compound & space group & system & method & remark & result \\
\hline
Pb₃SSeTe & P3m1 & - & MACE-MPA-0 (machine-learned potential) & without LO-TO splitting & highest zone-center phonon frequency 214 cm⁻¹ \\
ordered Bi$_2$Te$_{1.5}$Se$_{1.5}$ & - & freestanding sheet, both in-plane lattice constants changed by +1.5% & WC & - & mean electron effective mass 0.09 electron masses \\
Cs$_2$RbI$_3$ & #139 & - & DFT (PBEsol) & - & mean electron effective mass 0.33 electron masses \\
ordered In$_{0.25}$Ga$_{0.75}$Te & #156 & - & DFT-LDA & doubtful: it includes the strain energy of another functional's geometry & formation energy -0.27 eV per atom \\